[r2SCAN on HSE06 geometries] monoclinic HfO2 in P21/c, Sc on Hf's site next to W on Hf's site, charge -1, spin 1, about C1 symmetry, nucleus: O with 1 W at 1.99 Å, 1 Hf at 2.03 Å and 1 Sc at 2.17 Å, 1.99 Å from the atom with the most spin (remark: in a test radical the isotropic part was over 25% off the all-electron value): isotropic ¹⁷O hyperfine constant A_iso = -3.45 MHz, ¹⁷O anisotropic HFCC A_aniso (A∥ = A_iso + 2A_aniso) = -2.47 MHz